PBE+D3(BJ) run on ReSSe [P-6m2] finished: near-Fermi-level density of states (DOS, window half-width ≈ 0.4 eV) = 0.707 states/eV per atom